Computed values

K2MgRuH6 (P-3m1, #164) was studied in r2SCAN shifted to the HSE06 gap, where its n(E ⊥ c) at 589 nm equals 1.76 and its n_c(589 nm) equals 1.91.
C9H12N4O4S (P-1) was studied in r2SCAN+rVV10 shifted to the HSE06 gap, where its n (λ = 589 nm, E at 34° to a) equals 1.50, its 589 nm refractive index for polarization 43° off the c-axis equals 1.91 and its refractive index n at 21° from [010] (λ = 589 nm) equals 1.92.